{"compound": "ordered AlSb0.5P0.5", "space_group": "I-42d", "method": "HSE", "calculated lowest direct bandgap [eV]": 1.80}
{"compound": "Tl2B2Se7", "space_group": "C2/c", "method": "HSE06+D3", "calculated lowest direct bandgap [eV]": 2.13, "density ρ [g/cm³]": 5.82, "energy above the convex hull of competing phases [meV per atom]": 1}